[DFT-LDA] As1 Nb1 P1 (C2/m), O-on-P substitution, 1 out of 12: density of states within about 0.4 eV of the Fermi level = 0.216 states/eV per atom
[DFT (PBE)] Mo1 P3 Ta1 W1 (P3m1), neutral vacant P site (next to 3 Mo and 3 Ta), supercell size: 24 atoms: density of states within about 0.4 eV of the Fermi level = 0.522 states/eV per atom
[LAK] shandite-type Rh3Pb2Se2, neutral Rh antisite on the Pb site (6-fold site), supercell size: 28 atoms: density of states within about 0.4 eV of the Fermi level = 0.442 states/eV per atom
[DFT (PBEsol)] ordered GaSb0.75P0.25 (P-43m), Se-on-Sb substitution, 8.33% Se doping: density of states within about 0.4 eV of the Fermi level = 0.177 states/eV per atom
[r2SCAN meta-GGA] LiBC5 (Amm2): density of states within about 0.4 eV of the Fermi level = 0.022 states/eV per atom
[r2SCAN meta-GGA] Al2 C4 Nb3 Ti3 (P3m1), Sc-on-Ti substitution (site 2 of 3), 11.1% Sc doping: density of states within about 0.4 eV of the Fermi level = 0.294 states/eV per atom
[optB86b-vdW] Sb1 Ti3 (Pm-3n): density of states within about 0.4 eV of the Fermi level = 1.526 states/eV per atom
[DFT (PBE)] face-centered cubic Au: density of states within about 0.4 eV of the Fermi level = 0.318 states/eV per atom, shear modulus (Hill average) = 20.46 GPa, Young's modulus (Hill average) = 58.64 GPa, elastic constant C11 = 161.2 GPa, elastic constant C12 = 137.2 GPa, elastic constant C44 = 29.22 GPa; vs measured: shear modulus 29 GPa, Young's modulus 80 GPa (fcc, 298 K), C11 192.9 GPa (fcc, single crystal, 298 K, adiabatic), C12 157 GPa (single crystal, 298 K, adiabatic), C44 42 GPa (fcc)
[DFT (PBEsol)] ZrVSe4 (Pc): density of states within about 0.4 eV of the Fermi level = 0.371 states/eV per atom, spin polarisation near the Fermi level = 71.45 %, largest spin moment on one atom = 1.135 μB
[DFT-LDA] Re1 S4 W1, nanosheet: density of states within about 0.4 eV of the Fermi level = 0.384 states/eV per atom
[DFT (PBE)] N1 V1 (P63/mmc): density of states within about 0.4 eV of the Fermi level = 0.494 states/eV per atom
[DFT (PBEsol)] Ba2 Nb1 O6 Ti1 (Fm-3m): density of states within about 0.4 eV of the Fermi level = 0.209 states/eV per atom
[WC] hcp Li (P63/mmc): density of states within about 0.4 eV of the Fermi level = 0.474 states/eV per atom
[DFT (PBEsol)] SiGe (Iba2): density of states within about 0.4 eV of the Fermi level = 0.195 states/eV per atom
[r²SCAN+D4] In2GaSb3 (P3m1), neutral In vacancy (site 1 of 2), 24-atom cell: density of states within about 0.4 eV of the Fermi level = 0.360 states/eV per atom
[DFT (PBEsol)] As1 In1 (R-3m), +0.8% biaxial strain in the (111) plane (remark: doubtful: the k-mesh, or the interpolation on it, may be too coarse): density of states within about 0.4 eV of the Fermi level = 0.551 states/eV per atom
[DFT (PBEsol)] ordered Sn0.125Si0.875 (P3m1), Al-on-Sn substitution, 1 out of 4: density of states within about 0.4 eV of the Fermi level = 0.084 states/eV per atom
[r2SCAN meta-GGA] Ag2 Cu1 Sn1 (Pmm2): density of states within about 0.4 eV of the Fermi level = 0.261 states/eV per atom
[DFT (PBEsol)] FeB-type HfSi, neutral vacant Si site, supercell size: 32 atoms: density of states within about 0.4 eV of the Fermi level = 0.405 states/eV per atom
[GFN1-xTB (tight binding)] C3 Ge2 Si4 Sn1 (Cm): density of states within about 0.4 eV of the Fermi level = 0.218 states/eV per atom
[DFT (PBE)] ordered Ga0.5In0.5Sb (P3m1): density of states within about 0.4 eV of the Fermi level = 0.033 states/eV per atom
[WC] PdPtHgTe3 (C2/m): density of states within about 0.4 eV of the Fermi level = 0.292 states/eV per atom
[SCAN] Al1 In2 P2 Sb1 (P-3m1): density of states within about 0.4 eV of the Fermi level = 0.340 states/eV per atom
[r2SCAN meta-GGA] ordered Ta0.375Nb0.625N (Pm): density of states within about 0.4 eV of the Fermi level = 0.163 states/eV per atom
[r²SCAN+D3(BJ)] C3 Ge1 Si4 (P-43m), neutral vacant Ge site, supercell size: 64 atoms (remark: doubtful: the average over energy may be far from the value at the Fermi level itself, and can even change the other way): density of states within about 0.4 eV of the Fermi level = 0.043 states/eV per atom
[DFT (PBE)] NbSSe (P-3m1), P substituting for Se, 1 in 8: density of states within about 0.4 eV of the Fermi level = 0.682 states/eV per atom
[DFT (PBEsol)] C2 Si1 W1 (P63mc), neutral native Si interstitial, supercell size: 32 atoms: density of states within about 0.4 eV of the Fermi level = 0.354 states/eV per atom
[DFT (PBE)] O4 Ti1 V1 (I-4m2): density of states within about 0.4 eV of the Fermi level = 0.450 states/eV per atom, spin polarisation near the Fermi level = 91.71 %, largest spin moment on one atom = 0.976 μB
[DFT (PBEsol)] C15 ZrV2 (Fd-3m), Ti substituting for Zr, 25% Ti: density of states within about 0.4 eV of the Fermi level = 1.678 states/eV per atom
[DFT (PBEsol)] ordered Ta0.5Nb0.5C (P-6m2), neutral vacant Ta site, supercell size: 32 atoms: density of states within about 0.4 eV of the Fermi level = 0.351 states/eV per atom
[PBE+SOC] Bi1 Ca4 In1 (P4mm) (remark: doubtful): density of states within about 0.4 eV of the Fermi level = 0.669 states/eV per atom
[DFT (PBEsol)] Si5C4Ge (Cm), N substituting for C (site 4 of 4), 8.33% N: density of states within about 0.4 eV of the Fermi level = 0.130 states/eV per atom